Within GW (G0W0 from r2SCAN), a neutral Te vacancy (site 1 of 3) in Cd6STe5 (C222) (24-atom cell) is found to have a calculated width of the largest electronic gap close to EF of 1.741 eV and a calculated E_LUMO − E_HOMO of 1.741 eV. A neutral K vacancy (12-fold site) in K2CO3 (P21/c) (24-atom cell) was studied in r2SCAN, where its average outward displacement of the defect's nearest neighbors equals 0.117 Å and its greatest distance moved by any host atom equals 0.384 Å. Within HISS, a slab cut parallel to the (001) plane of YAl (~11 Å thick) is found to have a density of states within about 0.2 eV of the Fermi energy of 0.602 states/eV per atom. Within EAM (force field), the (10-10) surface of TaW4Mo (P-3m1, no. 164) (d_slab = 11.7 Å) is found to have a surface energy γ of 2.89 J/m2. The (11-20) surface of CaZnPH (R-3m, no. 166) (d_slab = 9.9 Å) was studied in PET-OMAD-S (machine-learned potential), where its surface energy γ equals 0.82 J/m2. Within WC, Nb2PdS4 (P-1, no. 2) is found to have a density of states within about 0.4 eV of the Fermi energy of 0.530 states/eV per atom. Within MVS, uranium nitride chloride (P4/nmm, no. 129) is found to have a maximum spin magnetic moment on a single atom of 1.960 μB. A neutral V_Sr center (site 1 of 2) in Sr3HfAl2O9 (P-3m1, no. 164) (45-site supercell, all Δμ = 0 relative to the elemental phases) was studied in SevenNet-l3i5 (machine-learned potential), where its formation energy E_f equals 8.53 eV.